| Compound | Functional | Result |
|---|---|---|
| Co(0001) on PbF2(111) (fluorite structure) | r2SCAN+rVV10 with HSE06 band edges | electron barrier 2.17 eV |
| LaScO3(010) with a CuAu(101) overlayer | r2SCAN+rVV10 | spacing 2.00 Å |